DFT results

## NiPtSi (P3m1)
MACE-MPA-0 (machine-learned potential) results
frequency of the lowest Γ-point optical mode (negative values denote imaginary frequencies): 88.78 cm⁻¹

## B4PAs2Sb (Pmm2)
r2SCAN meta-GGA results
frequency of the lowest Γ-point optical mode (negative values denote imaginary frequencies): 125.8 cm⁻¹
mean κ_lat (T = 300 K): 215.4 W/m-K
isotopically pure lattice thermal conductivity κ_pure at room temperature, averaged over x, y and z: 255.2 W/m-K